First-principles data

When a C atom (in C8H17CoN2; bonded to H, N and 2 C; one of 2 alike) of the adsorbed product of the step O-H* + Co(iPr-amd)2 → O-Co(iPr-amd)* + HiPr-amd (iPr-amd = N,N'-diisopropylacetamidinato) on α-cristobalite SiO2(101) with 4.9 single silanols per nm² (coverage 0.61 per nm²) is calculated with r²SCAN ΔSCF on r²SCAN+rVV10 geometries (remark: its lab check passed, but had no case like this; the product may have lower forms), the core-level C 1s binding energy (from the vacuum level of the adsorbate-free surface, calibrated to one measured line) is 291.04 eV. We ran r²SCAN+rVV10 on the reaction La-O + HBr → La-Br + H-O of one molecule with one La-O bond in a-LaAlO₃ (representative site with a 2.67 Å La–O bond, target La bound to 7 O, leaving O bound to 1 Al and 3 La inclined at 100°, 102° and 103° to the bond, post-reaction) (remark: a learned potential made the glass; other bonds change too; the molecule falls apart with no barrier) and found that its distance from the attacked La to the leaving O is 3.43 Å, its distance from the attacked La to the molecule's Br is 3.12 Å, its distance from the molecule's Br to the transferred H is 4.15 Å and its distance from the leaving O to the transferred H is 1.01 Å. When anion-site Se-doped (2.08%) layered hexagonal ZnO, constrained flat (no applied stress or strain, modeled with a Zn₄₈O₄₇Se cell) is calculated with r²SCAN+rVV10, the mean Bader charge of Zn is 1.30 e, the mean Bader charge of O is -1.31 e and the mean Bader charge of Se is -0.86 e. When tin substituting for zinc together with added hydrogen near the amorphous Al₂O₃/amorphous InGaZn₄O₇ interface (2.3 Å from interface 1 on the amorphous InGaZn₄O₇ side) is calculated with HISS (remark: one site in one model; its depth differs with its charge; not checked against measurements), the binding energy (positive if bound) relative to a free H atom (Fermi level at the VBM of amorphous InGaZn4O7) is 5.15 eV and the binding energy (positive if bound) relative to a free H atom (Fermi level at mid-gap of amorphous InGaZn4O7) is 3.46 eV. When a C atom (bonded to H, 2 C and Hf) of intact adsorbed HfCp(NMe2)3 on CoSi₂(111) (bare, Si-Co-Si termination) (adsorbate coverage of 0.91 per nm²) is calculated with PBEsol ΔSCF on r²SCAN+rVV10 geometries (remark: not checked against measurements; partly dissociated, with a bond stretched by over 18%; the hole is probably overscreened in this small cell; a charge-transfer final state, so the main line may lie higher), the core-level C 1s binding-energy shift (relative to C bonded to H, 2 C and Hf in gaseous HfCp(NMe2)3, after adding the adsorbate-free surface's work function) is -0.61 eV. We ran r²SCAN on a defect pair of zirconium on the hafnium site and zirconium on the hafnium site in monoclinic HfO₂ in P2₁/c (overall spin moment 0 μB when the defect charge is 0, 1 μB when it is -1) (remark: one charge would lose its carrier to a band; this method missed its lab check) and found that its transition level above valence band (0/-1) is 4.61 eV and its transition level below conduction band (0/-1) is -0.02 eV. When a near-interface O_i at the GaN(0001)/Al₂O₃ interface (0.0 Å into the GaN from interface 2, the N face, (000-1), of GaN against Al2O3, bonded to 3 Ga at charge +2, bonded to 3 Al at charge -2, Fermi level at the VBM of GaN, against O2 molecules) is calculated with HSE (remark: one site in one model; includes a wider rearrangement of the stack; the defect moves or rebonds away from this site; its depth differs with its charge; not checked against measurements), the formation energy (charge +2) is -1.95 eV and the formation energy (charge +1) is -0.21 eV. When Cr migration by the vacancy mechanism in TaN in P-62m (on Ta's site, paired with a vacancy of Ta, rich limits set by the pure elements or spontaneous vacancies, ignoring other compounds) is calculated with optB86b-vdW on r²SCAN geometries (remark: the same calculation in r2SCAN missed its lab check; may not be converged with the cell's size; diffusion in real samples may be far faster), the activation energy of diffusion with equilibrium vacancies (Ta-rich) is 7.10 eV and the activation energy of diffusion with equilibrium vacancies (N-rich) is 4.42 eV. When the etch step (*Si)2(*SiH)Si• + BCl3(g) → (*Si)2(*SiH)SiCl + BCl2(g) (the dangling bond taking Cl from BCl3) on Si(100)-(2×1), with one H on each dimer atom (1.18 nm² cell) is calculated with HSE06-D3(BJ)//r²SCAN+rVV10 with a CCSD(T) cluster correction (remark: not checked against measurements), the adsorption energy before reaction (negative if bound) is -0.42 eV, the reaction energy (from the separated reactants to the separated products) is 0.85 eV, the reaction energy (from the separated reactants to the adsorbed products, before desorption) is 0.62 eV and the desorption energy of the gaseous product is 0.23 eV. When an O atom (bonded to 3 In; 3.09 Å from the defect) at interstitial H (charge -1; as a hydroxyl; nearest metals Ga at 2.4 Å, Ga at 2.6 Å, Ga at 2.6 Å, In at 2.7 Å and In at 3.4 Å) in amorphous indium-gallium oxide (1:1 In:Ga) is calculated with LAK on r²SCAN geometries (remark: such values missed their lab check; a learned potential made the glass; metals trap two of the electrons, and in HSE06 such forms are almost never as stable as charge +1), the quadrupole coupling C_Q of ¹⁷O is 3.85 MHz. When the polar Pca2₁ phase of ZrO₂ with 3.12 cat.% Be and compensating vacancies on 1.56% of O sites (0% biaxial strain relative to the polar phase's (111) plane, lowest-energy orientation for this phase, one Zr₃₁BeO₆₃ SQS cell) is calculated with r²SCAN+rVV10, the volume per cation site is 33.89 Å³ and the mean in-plane stress (positive if tensile) is -0.4 GPa. When a Ga atom (bonded to 3 N at 1.97 to 2.07 Å and 1 Ga at 2.76 Å; 1.8 Å from the defect's centre; 4.1 Å into the GaN from the interface at the N face (000-1) of GaN) at an N vacancy (charge -1; 3.3 Å into the GaN from the interface at the N face (000-1) of GaN) in a stack of GaN/Si₃N₄ heterostructure formed on the polar surfaces of GaN is calculated with PBEsol ΔSCF on HSE06 geometries (remark: atoms' shifts narrowly missed their lab check; one small model of the interface), the core-level Ga 2p binding-energy shift (relative to the same atom without the defect) is -0.67 eV, the initial-state part of the Ga 2p shift (relative to the same atom without the defect) is -0.18 eV and the final-state (screening) part of the Ga 2p shift (relative to the same atom without the defect) is -0.49 eV. We ran rev-vdW-DF2 on the reaction Ir(Cp)* + O* → Ir(cyclo[CCHCHCHCH])* + OH* on Ir(100) (remark: this method missed its lab check) and found that its activation barrier from the separately adsorbed reactants is 1.45 eV. We ran transition-state theory on PBEsol with r²SCAN+rVV10's prefactor on a single Ta adatom on W(110) under 3% of biaxial tension (remark: not checked against measurements) and found that its rate per path of hopping in the easiest direction (25 °C) is 0.024 s⁻¹, its rate per path of hopping in the easiest direction (100 °C) is 14 s⁻¹, its rate per path of hopping in the easiest direction (250 °C) is 20000 s⁻¹ and its rate per path of hopping in the easiest direction (400 °C) is 1.1e+06 s⁻¹. We ran r²SCAN on r²SCAN+rVV10 geometries on intact adsorbed AlMe2Cl on clean (110)-oriented GaAs surface (adsorbate coverage of 0.74 per nm²) and found that its shift of the vacuum level by the adsorbate (relative to the adsorbate-free surface) is 0.03 eV. We ran r²SCAN molecular dynamics on the recoil ejection of SiH from the surface of H/Si₀.₅Ge₀.₅(100)-(2×1) at a coverage of 1 H per dimer atom (kick 50° from the outward normal at a random open azimuth to the group SiH as a whole, which has 3 Si-Ge bonds to the surface and whose Si lies 1.47 Å below the highest atom, 1.22 nm² cell at 0 K, one trajectory after a recoil of 8.626 eV, the departing fragment being the kicked atoms with any ligands that hung on them, less any that have broken away) and found that its rise of the departing fragment (at 10.83 fs) is 0.51 Å, its rise of the departing fragment (at 23.6 fs) is 1.02 Å, its rise of the departing fragment (at 40.92 fs) is 1.52 Å, its rise of the departing fragment (at 62.96 fs) is 2.00 Å, its rise of the departing fragment (at 86.08 fs) is 2.51 Å and its rise of the departing fragment (at 110.96 fs) is 3.01 Å.